Computed values

Ti5Si [Cmmm], (100) surface, 3.9 Å film by DFT-HSE06 => work function 3.68 eV
rhombohedral TiCaF6 [R-3m, No. 166] by DFT-HSE06 => theoretical band gap 6.54 eV
hexagonal ZnCaGe [P63/mmc, No. 194] by DFT-HSE06 => density of states within about 0.4 eV of the Fermi level 0.147 states/eV per atom
cubic GaNiRuMg [F-43m, No. 216], point defect V_Ni⁰, supercell size: 32 atoms, reference: pure elements by DFT (LDA) (remark: doubtful: it includes the strain energy of another functional's geometry) => formation energy 1.21 eV
rhombohedral ScGe2BiTe5 [R3m, No. 160] by DFT (LDA) => density of states within about 0.4 eV of the Fermi level 0.231 states/eV per atom
β-PbO2, point defect Nb_Pb, 1 in every 8 substituted by BEEF-vdW => substitution energy -6.54 eV
Li3LuBr6 [C2] by DFT-HSE06 => theoretical widest gap near the Fermi level 5.805 eV, theoretical gap between filled and empty levels 5.805 eV
CsCaSbCl6 [P312], Pb substituting for Sb, 16.7% Pb by DD-PBE0 (remark: doubtful: the k-mesh, or the interpolation on it, may be too coarse) => theoretical widest gap near the Fermi level 4.361 eV, theoretical gap between filled and empty levels 1.018 eV